PBE+D3(BJ) predicts that a P-on-Se substitution (site 1 of 2) in ordered In₀.₂₅Ga₀.₇₅Se₀.₅S₀.₅ (space group P3m1) (1 in 8) has a unit-cell parameter a of 3.763 Å, a unit-cell edge length c of 15.42 Å, a mean dopant–neighbour distance over the 3 closest atoms of 2.322 Å and a ΔV/V (per-atom volumes) of -1.744 %.
PBEsol predicts that Ta3NbN4 (space group Cmm2) (remark: doubtful: it includes the strain energy of another functional's geometry) has an E_f of -1.36 eV/atom.
PBE+D3(BJ) gives a freestanding sheet of SnSSe (space group C2/m) (1 layer) an ionization potential of 6.13 eV.
HSE06 gives TiGe₂O₆ (001) (space group C2/c) (10.5 Å film) a calculated min. direct gap of 4.406 eV.
PBEsol gives a neutral vacancy on the Cu sublattice (site 2 of 2) in ordered CuIn₀.₇₅Ga₀.₂₅O₂ (space group P3̄m1) (48-atom cell) a mean radial shift ⟨Δr⟩ of the defect's first neighbours (negative if inward) of 0.088 Å and a maximum change in position of a host atom of 0.125 Å.
PBEsol gives a (100) slab of NiCu intermetallic (space group C2/m) (16.2 Å film) a vacuum work function of 5.16 eV.
HSE06@PBE predicts that ordered Ga₀.₇₅Al₀.₂₅P₀.₅As₀.₅ (010) (space group Cm) (9.8 Å film) has an EA of 4.13 eV.
r2SCAN gives the tungsten ruthenium nitride WRuN (space group P4/nmm) a N(E) within ~0.2 eV of EF of 0.684 states/eV per atom.